Simulation summary

* Pd2Au in I4/mmm: DFT (r2SCAN) colour CIELAB (L*) 84, colour CIELAB (a*) 0.00, colour CIELAB (b*) 6, colour CIELAB (C*) 6
* Tm2Ni12P7 in P-6: DFT (r2SCAN) interband ε2 (3 eV) 11, interband ε2 (5 eV) 7.1
* Sc2NiZn3 in R-3m: DFT (r2SCAN) calculated band gap 0.00 eV
* BiFeSe in Pbca: DFT (r2SCAN) energy of formation -0.03 eV/atom
* Cs8Ni3O8 in C2/m: r²SCAN+U+rVV10 nearest neighbours (Ni–O) 1.69 Å, nearest neighbours (Cs–O) 2.89 Å
* Nb2RhPd in P4/mmm: DFT (r2SCAN) reflectance (450 nm) 55 %, reflectance (550 nm) 65 %, reflectance (633 nm) 66 %, reflectance (650 nm) 67 %
* Ag2MnHCl6 in Pnnm: r²SCAN+U calculated band gap 0.25 eV
* SrRuIn4 in Pmma: DFT (r2SCAN) mean Bader charge (Sr) 1.34 e, mean Bader charge (Ru) -0.97 e, mean Bader charge (In) -0.09 e